Simulation summary

formula, system, functional, length of the shortest adsorbate-to-surface F-Ga bond [Å], maximum change in F–H bond length upon adsorption [Å]
HF on unpassivated GaAs(110), "coverage 0.74 × 10¹⁴ cm⁻², molecular state", r2SCAN+rVV10, 2.32, 0.040